Simulation summary

formula, symmetry, case, theory, theoretical lowest direct bandgap [eV]
WMoAs₂Br₂, "P3m1, trigonal", ε_biax = -1% in the (0001) plane, GW (G₀W₀@PBEsol), 1.247
Ca2Sn3O8, C2/m, -, GGA-PBEsol, 2.830
Hf3SnS5Se3, P3m1, -, HSE06+D3(BJ), 1.740
CaAl₂As₂, "R3̄m, rhombohedral", -, LDA, 0.766